{"compound": "trigonal ordered ZnS0.5Te0.5", "space_group": "P3m1", "system": "ε_biax = -3% in the (0001) plane", "method": "PBEsol on HSE06 bands + spin-orbit coupling", "electron mobility averaged over all directions at room temperature [cm2/V·s]": 480.8, "mean electron mobility in the plane of strain at room temperature [cm2/V·s]": 438.1, "electron mobility perpendicular to the strained plane at room temperature [cm2/V·s]": 566.3, "directionally averaged hole mobility at room temperature [cm2/V·s]": 178.4, "mean mobility of holes parallel to the strained plane at room temperature [cm2/V·s]": 252.4, "μp normal to the strained plane at room temperature [cm2/V·s]": 30.36}
{"compound": "tetragonal PtS", "system": "ε_biax = -1% in the (001) plane", "method": "PBEsol on HSE06 bands + spin-orbit coupling", "electron mobility averaged over all directions at room temperature [cm2/V·s]": 380.2, "mean electron mobility in the plane of strain at room temperature [cm2/V·s]": 251.9, "electron mobility perpendicular to the strained plane at room temperature [cm2/V·s]": 637.0}